Compound	Symmetry	Functional	Remark	Formation energy referenced to the F-43m phases of BAs and GaAs [meV per atom]
GaBAs2	P-4m2	DFT-LDA	doubtful: the cell and its end members may not have kept one structure	190.7